First-principles data

Y4Se3S [P4/mmm] was studied in r²SCAN+rVV10, where its magnetization M equals 0.00 μ_B/atom.
Within r²SCAN+rVV10, LiCuAsP3 [P-1, no. 2] is found to have a V/N of 17.4 Å^3/atom.
Within HSE06 hybrid DFT, CuHgZnGaTe4 [I-4] is found to have a computed direct band gap of 1.16 eV, a volumetric mass density of 6.35 g cm⁻³ and a ΔE vs. competing phases of 9 meV/atom.
Experimentally, ScAl2 (C15 (Cu2Mg type), Fd-3m) has a band gap of 0 eV (a metal, no gap). Within r2SCAN meta-GGA, ScAl2 [P6_3/mmc, no. 194] is found to have a computed bandgap energy of 0.00 eV.
Within r2SCAN meta-GGA, Ba2Ta5Nb10O32 [P-1, no. 2] is found to have a magnetization M of 0.00 μ_B/atom.
Within r²SCAN+rVV10, the (101) surface of V7SbO20 [P4/n, no. 85] is found to have a γ_surf of 0.73 J m⁻².
Within DFT (PBEsol), KSrIrWO6 [F-43m, no. 216] is found to have a V/N of 12.1 Å^3/atom.
Within r2SCAN meta-GGA, SmPN2 [Pmmn, no. 59] is found to have a V/N of 16.6 Å^3/atom.
Sc3B4O [Imm2, no. 44] was studied in r2SCAN meta-GGA, where its magnetization M equals 0.00 μ_B/atom.
The (100) surface of Ga8Te7Se5 [Pm] was studied in r²SCAN+rVV10, where its γ_surf equals 0.54 J m⁻².
Rb2WO3(TeO3) [P213] (temperature: 300) was studied in Boltzmann equation in PET-MAD, on a structure that the potential relaxed and DFT didn't, where its mean LTC at 300 K (phonon Boltzmann equation, machine-learned force field) equals 1.16 W/m-K, its largest principal value of the lattice thermal conductivity tensor at 300 K (machine learning interatomic potential, phonon BTE) equals 1.16 W/m-K, its lattice thermal conductivity along the least conductive direction at 300 K (BTE, machine-learned potential) equals 1.16 W/m-K, its lattice thermal conductivity anisotropy ratio κ_max/κ_min at 300 K (BTE, machine-learned potential) equals 1.00, its average isotopically pure lattice thermal conductivity at 300 K (BTE, machine-learning potential) equals 1.17 W/m-K and its average phonon linewidth-to-frequency ratio at 300 K from the Boltzmann transport equation with a machine-learned interatomic potential equals 3.64 %.
BaMgTe2O6 [Cmcm] was studied in r2SCAN meta-GGA, where its volumetric mass density equals 5.31 g cm⁻³ and its atomization energy per atom equals 4.53 eV atom⁻¹.
Zr3C2Te [P6_3/mmc, no. 194] (spin-orbit: if heavy) was studied in the bands' velocities (r²SCAN, with PBEsol's spin-orbit correction), where its r2SCAN plasma frequency equals 2.97 eV.
Within r²SCAN+rVV10, NiGeS [P2_13, no. 198] is found to have a compression modulus of 129 GPa.
Within Boltzmann equation in PET-OMat, on a structure that the potential relaxed and DFT didn't, NiB4O7 [Cmcm, no. 63] (temperature: 300) is found to have a MLIP-BTE fraction of phonon thermal conductivity arising from intermode tunneling at 300 K of 2.33 %, a fraction of the scattering of heat-carrying phonons arising from four-phonon (4ph) processes at 300 K in a Boltzmann transport calculation with a machine learning interatomic potential (MLIP) of 2.1 %, a thermal-conductivity-weighted median phonon mean free path at 300 K from the BTE with a machine-learning interatomic potential of 102.7 nm, an a-axis lattice thermal conductivity at 300 K (BTE, machine-learned potential) of 25.56 W/m-K, a BTE-calculated LTC along the b axis at 300 K using a machine-learning force field (MLFF) of 26.20 W/m-K and a κL along c at 300 K (MLIP-BTE) of 27.30 W/m-K.
Within r²SCAN+rVV10, As2S3 [Pmn2_1, no. 31] is found to have a magnetization M of 0.00 μ_B/atom.
NaBi3Ge2As6O24 [P-3, no. 147] (temperature: 300) was studied in Boltzmann equation in the hybrid HSE06, where its average κL at 300 K (HSE06, BTE) equals 4.73 W/m-K, its κL along the lowest-κ direction at 300 K (HSE06, BTE) equals 1.09 W/m-K, its κL,max/κL,min at 300 K (HSE06, BTE) equals 6.01, its mean relative phonon linewidth at 300 K (BTE, HSE06) equals 1.34 % and its relative weight of the Wigner coherence term in κ_lat at 300 K (BTE with the HSE06 hybrid functional) equals 11.04 %.
Within r2SCAN meta-GGA, Sc2TiB4O [R-3m, no. 166] is found to have a V/N of 9.7 Å^3/atom.
Within r2SCAN meta-GGA, Ba2SiSb4 [I-42d, no. 122] is found to have a magnetization M of 0.00 μ_B/atom.
Within HSE06 hybrid DFT, CaScGaO4 [Pnma, no. 62] is found to have a V/N of 11.0 Å^3/atom.
In the lab, Li3Sb (Fm-3m) shows a density of 3.29 g/cm³ (β). cubic Li3Sb was studied in r2SCAN meta-GGA, where its volumetric mass density equals 3.36 g cm⁻³ and its ΔE vs. competing phases equals 11 meV/atom.
Within r²SCAN+rVV10, Pd3Se4 [C2/m] is found to have a transport spin polarization (negative if minority spins dominate) of 0.00 %, an rms Fermi velocity of 4.85 10⁵ m/s, a smallest principal plasma frequency of 2.89 eV, a bulk resistivity times mean free path, ρ0λ of 20.6 10⁻¹⁶ Ω m², a ρ0λ along the optimal transport axis of 15.4 10⁻¹⁶ Ω m² and a worst-axis ρλ product of 28.5 10⁻¹⁶ Ω m².
ZnSc2S4 [Fd-3m, no. 227] was studied in r2SCAN meta-GGA, where its E_f equals -1.85 eV atom⁻¹.
Within r²SCAN+rVV10, SnSb4 [R-3m] (no spin) is found to have a volumetric mass density of 6.66 g cm⁻³, an atomization energy per atom of 2.91 eV atom⁻¹ and an electronic DOS g(EF) of 0.352 per eV per atom.